{"compound": "Li2ZrN2", "space_group": "P-3m1", "system": "at 600 K", "method": "r²SCAN", "frequency ω at which the normalized cumulative κL of 100 nm grains reaches 50% [cm^-1]": 154, "frequency ω at which the normalized cumulative κL of 100 nm grains reaches 90% [cm^-1]": 419}
{"compound": "L21 Ru2TiSn", "system": "T = 300 K", "method": "r²SCAN", "frequency ω at which the normalized cumulative κL of 100 nm grains reaches 50% [cm^-1]": 134, "frequency ω at which the normalized cumulative κL of 100 nm grains reaches 90% [cm^-1]": 224}